## stepped silicon (001)-(2×1) surface, rebonded SB edge structure, all other surface sites capped by H, reaction P(SiH3)3(g) → P(SiH3)2* + SiH3* (dissociative adsorption) at two neighbouring rebonded atoms at a step's foot (bare Si and bare Si), lateral cell area of 4.73 nm²
r2SCAN+rVV10 results
length of the new P-Si bond in the product: 2.27 Å
length of the new Si-Si bond in the product: 2.35 Å

## stepped 4H-SiC(0001̄) surface with bilayer steps, H-terminated except at the reaction site, reaction PH3(g) → PH2* + H* (dissociative adsorption) at two neighbouring atoms of a step's edge (bare Si and bare Si), lateral cell area of 2.62 nm²
r2SCAN+rVV10 results
length of the new P-Si bond in the product: 2.30 Å
length of the new H-Si bond in the product: 1.50 Å

## clean Si(001)-(2×1) with a single subsurface P dopant atom just under the site, reaction PH3(g) → PH2* + H* (dissociative adsorption) at the two atoms of one dimer (bare Si and bare Si), lateral cell area of 2.36 nm²
r2SCAN+rVV10 results
length of the new P-Si bond in the product: 2.27 Å
length of the new H-Si bond in the product: 1.49 Å